1. solid CaF2 [Fm-3m], etch reaction CaF2(s) + HCOOH(g) → CaF(HCOO)(g) + HF(g): HSE06-D3(BJ)//r2SCAN+rVV10 (remark: only r2SCAN+rVV10 has a lab check's verdict) overall reaction energy per atom removed 4.11 eV
2. amorphous ZrF4 (a-ZrF4), reaction Zr* + 4 F* + 2 pyridine(g) → Zr vacancy + ZrF4(py)2(g) (py = pyridine) at a top Zr atom (originally bonded to 6 F), in-plane supercell area: 1.39 nm2: ωB97M-V//r2SCAN+rVV10 (remark: not checked against measurements; one site of one small amorphous model) overall reaction energy per atom removed 0.81 eV
3. solid GaF3 [R-3c], etch reaction GaF3(s) + H2(g) → GaHF2(g) + HF(g): RPBE//r2SCAN+rVV10 (remark: only r2SCAN+rVV10 has a lab check's verdict) overall reaction energy per atom removed 1.36 eV
4. ScF3(100), fivefold site, reaction Sc* + 3 F* + PEt3(g) → Sc vacancy + ScF3(PEt3)(g) at a top Sc atom (originally bonded to 5 F), in-plane supercell area: 1.62 nm2: r2SCAN+rVV10 (remark: not checked against measurements; includes a rearrangement of the surface; the vacancy's form may be peculiar to r2SCAN+rVV10) overall reaction energy per atom removed 3.92 eV
5. α-AlF3(01-12) with one added AlF3 unit, reaction Al* + 3 F* + THF(g) → AlF3(THF)(g) at the added Al atom (originally bonded to 5 F), 1.92 nm² cell: rev-vdW-DF2//r2SCAN+rVV10 (remark: not checked against measurements) overall reaction energy per atom removed 1.25 eV
6. FeF3(01-12) at its fivefold site, reaction Fe* + 3 F* + 2 Hhfac(g) → Fe vacancy + FeF(hfac)2(g) + 2 HF(g) at a top Fe atom (originally bonded to 5 F), 1.33 nm² cell: HSE06-D3(BJ)//r2SCAN+rVV10 (remark: r2SCAN+rVV10 missed its lab check on which materials etch) overall reaction energy per atom removed 3.20 eV
7. SrF2(111) facet, reaction Sr* + 2 F* + 2 CF3COOH(g) → Sr vacancy + Sr(CF3COO)2(g) + 2 HF(g) at a top Sr atom (originally bonded to 7 F), in-plane supercell area: 1.29 nm2: ωB97M-V//r2SCAN+rVV10 (remark: r2SCAN+rVV10 missed its lab check on which materials etch) overall reaction energy per atom removed 5.70 eV
8. solid MnCl2 [R-3m], etch reaction MnCl2(s) + THF(g) → MnCl2(THF)(g): ωB97M-V//r2SCAN+rVV10 (remark: only r2SCAN+rVV10 has a lab check's verdict) overall reaction energy per atom removed 1.38 eV
9. CuCl(110) facet, reaction Cu* + Cl* + dmpe(g) → Cu vacancy + CuCl(dmpe)(g) (dmpe = 1,2-bis(dimethylphosphino)ethane) at a top Cu atom (originally bonded to 3 Cl), in-plane supercell area: 1.60 nm2: HSE06-D3(BJ)//r2SCAN+rVV10 (remark: not checked against measurements; the whole slab distorted, so it may not be the real surface) overall reaction energy per atom removed 0.26 eV
10. ZnF2(110) carrying one additional ZnF2 formula unit, reaction Zn* + 2 F* + 2 SiBr4(g) → ZnBr2(g) + 2 SiFBr3(g) at the added Zn atom (originally bonded to 5 F), in-plane supercell area: 1.65 nm2: ωB97M-V//r2SCAN+rVV10 (remark: r2SCAN+rVV10 missed its lab check on which materials etch) overall reaction energy per atom removed -0.37 eV
11. HfF4(-111) facet, reaction Hf* + 4 F* + 4 SiCl4(g) → Hf vacancy + HfCl4(g) + 4 SiFCl3(g) at a top Hf atom (originally bonded to 6 F), in-plane supercell area: 1.78 nm2: HSE06-D3(BJ)//r2SCAN+rVV10 (remark: r2SCAN+rVV10 missed its lab check on which materials etch) overall reaction energy per atom removed 1.55 eV
12. fluorinated (-111) surface of monoclinic HfO2 with 18.3 F atoms per nm², reaction Hf* + 4 F* + HCl(g) → Hf vacancy + HfF3Cl(g) + HF(g) at a top Hf atom (originally bonded to 6 F; already out on the surface, 6.3 Å from its lattice site), restructured surface, 1.31 nm² supercell: rev-vdW-DF2//r2SCAN+rVV10 (remark: r2SCAN+rVV10 missed its lab check on which materials etch; the surface has many rebuilt forms, and lower ones may exist; the surface is metastable, as it has a lower form) overall reaction energy per atom removed 2.22 eV